DFT results

bilayer of ZrSSe (Se-Zr-S from the bottom) on ZrSSe (S-Zr-Se from the bottom) in AbC AbC stacking, sites lettered from the bottom, anions in capitals; HSE06 on r2SCAN+rVV10 geometries (remark: not checked against measurements); E$_v$(Γ) vs. top-surface vacuum level: -6.407 eV; layer-projected weight of the valence band maximum (VBM) on layer 1 from the bottom: 50 %; layer-projected weight of the valence band maximum (VBM) on layer 2 from the bottom: 50 %; E$_C$(M) − E$_{vac}$,top: -5.000 eV; fraction of the CBM probability density in layer 1 from the bottom: 50 %; fraction of the CBM probability density in layer 2 from the bottom: 50 %